First-principles data

When a three-coordinated Si dangling-bond site (all three neighbours O) near the interface of SiO$_{2}$ on a Si(001) substrate, interface model 2 (2.6 Å into the amorphous SiO2 from interface 1, total charge 0, reaction: Si-H + HF → Si-F + H2) is calculated with r²SCAN+rVV10 + transition-state theory with a kT/h prefactor (remark: one path at one site in one model; not checked against measurements), the log₁₀ of the forward reaction rate (s⁻¹) including zero-point energy at 125 °C is -4.6, the log₁₀ of the forward reaction rate (s⁻¹) including zero-point energy at 400 °C is 2.8, the zero-point-corrected log10 of the reverse reaction rate in s⁻¹ at 125 °C is -23.0 and the zero-point-corrected log10 of the reverse reaction rate in s⁻¹ at 400 °C is -8.1.

When the reaction O-H* + MoCl5 → O-MoCl4* + HCl at a full inhibitor layer of butanethiol (bound by BuSH + OH* → C4H9S* + H2O; 3.0 per nm²) on hydroxylated m-ZrO$_{2}$($\bar{1}$11) with 4.5 bridging OH/nm² (1.33 nm² cell, gas at 10 Pa) is calculated with transition-state theory on optB88-vdW//r²SCAN+rVV10 (remark: not checked against measurements; from a constrained structure, not a true saddle; with estimated vibrations), the base-10 logarithm of the per-site net rate in s⁻¹ at 250 °C, assuming no competing reactions is -4.3, the base-10 logarithm of the per-site net rate in s⁻¹ at 400 °C, assuming no competing reactions is -0.3 and the base-10 logarithm of the per-site net rate in s⁻¹ at 550 °C, assuming no competing reactions is 2.0.

We ran HSE06 hybrid DFT on a substitutional chlorine impurity at the oxygen site in anatase (TiO$_{2}$) and found that its nearest-neighbour Cl–Ti distance, charge state +1 is 2.32 Å and its Cl off-site displacement, q = +1 is 0.68 Å.

We ran harmonic transition-state theory on rev-vdW-DF2 on the surface reaction WF$_{6}$(ads) + SiCl$_{3}$(ads) → WF$_{5}$(ads) + SiCl$_{3}$F(ads) on Si-terminated tetragonal WSi$_{2}$(112) (remark: this method missed its lab check on barriers; a much lower path may exist; further bonds break past the saddle) and found that its log10 of the forward rate constant in s⁻¹ at 200 °C, per site at unit coverages is -5.5, its log10 of the forward rate constant in s⁻¹ at 300 °C, per site at unit coverages is -2.4, its log10 of the forward rate constant in s⁻¹ at 400 °C, per site at unit coverages is -0.2 and its log10 of the reverse rate coefficient in s⁻¹ per surface site at 300 °C, for unit coverages of the reacting species is -1.8.

We ran ωB97M-V//ωB97X-D3(BJ) on the gas-phase dissociative electron attachment e⁻ + AlF3(OMe2) → AlF2(OMe2) + F⁻ (remark: not checked against measurements) and found that its thermodynamic threshold (T = 0 K) is 3.86 eV.

When Ni adatom on free-standing 1L 1H-MoSe$_{2}$ with one top-face Se atom exchanged for O (where it lands from below) is calculated with r²SCAN+rVV10 (remark: this method missed its lab check), the height relative to the layer mid-plane (negative below) is -2.59 Å.

When AlH$_{2}$(N(CH$_{3}$)$_{2}$) adsorbate on the Al/Rh-terminated (110) surface of RhAl is calculated with r²SCAN+rVV10//rev-vdW-DF2 (remark: the same calculation in rev-vdW-DF2 missed its lab check), the energy of adsorption (negative = exothermic) is -3.69 eV and the formation energy relative to Al(s), CH$_{4}$(g), NH$_{3}$(g) and H$_{2}$(g) is -0.94 eV.

We ran HSE06 on r²SCAN geometries on an O atom (neighbours Ga at 1.83 Å (which has 3 O), Ga at 1.89 Å (5 O), Zn at 1.92 Å (4 O); 3.25 Å from the defect) at an O vacancy holding one H (charge 0; as H on metal; the missing O was bonded to 3 Ga; nearest metals Ga at 1.6 Å, Ga at 1.8 Å, Ga at 2.0 Å, Ga at 3.5 Å and Ga at 3.5 Å) in Ga-Zn-O in the amorphous phase (Ga:Zn at. ratio 5:1) (remark: a learned potential made the glass; the structure isn't a minimum in HSE06; this form is never the stable one in HSE06) and found that its local s spin magnetization inside the PAW sphere is 0.002 electrons and its p-orbital spin population in the atom's PAW sphere is 0.047 electrons.